GaSb, Zn-H pair (Zn_{Ga}–H_{i}) by HSE06 (remark: shallow levels aren't counted) => only stable charge 0 e
Ni5S2Sn (I4/mmm) by r²SCAN+rVV10 => exfoliation energy 29.4 meV/Å², exfoliation energy 49 meV/atom, layer states at Fermi level 0.40 per eV per atom, layer work function 5.32 eV, layer thickness between outermost nuclei 6.21 Å
AgSnO(PO4) (C2/c), interstitial O by r²SCAN with HSE06 band edges (remark: further charges may be stable) => emission width at 300 K (hole capture at charge -2) 0.53 eV
P2S3Se3Sn (R3) by r²SCAN+rVV10 => exfoliation energy 16.1 meV/Å², exfoliation energy 60 meV/atom, layer step in vacuum level 0.28 eV
MgSe3Zn2 (Cc), (010) facet, outermost layer Zn2Se2, subsurface MgZnSe2, from the bulk band edges by HSE06 => ionization potential 6.6 eV
Ba2GeS10Sb4 (P4_2/mbc), vacant Sb site (VSb), site 8h at 0.13 0.41 0 by r²SCAN+rVV10 with HSE06 band edges (remark: further charges may be stable) => transition level above valence band (+1/-1) 0.94 eV, transition level below conduction band (+1/-1) 0.92 eV, transition level above valence band (-1/-3) 1.07 eV, transition level below conduction band (-1/-3) 0.79 eV
AsP3Si2Zn2 (C2), Nb at the Si position (NbSi) by r²SCAN with HSE06 band edges => zero phonon line (electron capture at charge +1) 1.21 eV, relaxation energy (electron capture at charge +1) 0.08 eV, emission peak if radiative (electron capture at charge +1) 1.13 eV, emission width at 300 K (electron capture at charge +1) 0.16 eV
SbSe4Te (P2/m) by r²SCAN+rVV10 => layer spacing in the crystal 6.20 Å, shortest contact between layers 3.54 Å
B2MgNi3 (P6_422), dilute Si impurity by r2SCAN (remark: it replaces B) => heat of solution at saturation 1.01 eV, change of volume 10.4 Å³ per solute atom
Bi6TeO12 (R-3), Sn on Bi's site by HSE06 => transition level above valence band (+1/-1) 2.23 eV, transition level below conduction band (+1/-1) 1.29 eV
Cu2Hg0.5Mn0.5GeS4 (Pmn2_1), randomly mixed alloy by r2SCAN => volume 19 Å³ per atom
La2O2Te (I4/mmm), F at the Te position (FTe) by r²SCAN with HSE06 band edges => unpaired electrons (charge +1) 0.00, unpaired electrons (charge 0) 1
B2HfO6Sr (R-3), (01-12) facet, outermost layer O, subsurface B, O, O and SrHf by r2SCAN => outer atoms move out from slab middle (O) -1.87 Å
C18H6F6N2O4 (P2_1/c), S at the F position (SF), site 4e at 0.33 0.02 0.72 by r²SCAN+rVV10 with HSE06 band edges => transition level above valence band (0/-1) 1.83 eV, transition level below conduction band (0/-1) 1.57 eV
rutile O2Sn, diffusion of interstitial B, +3 charge state by r2SCAN => migration barrier (along [0 0 1]) 0.98 eV, upper bound on the migration barrier (in all three dimensions) 2.32 eV
Ba2CuO3 (Immm), Ba migration by the vacancy mechanism, charge: 2, path: the easiest by r²SCAN on a learned potential's paths => migration barrier 1.53 eV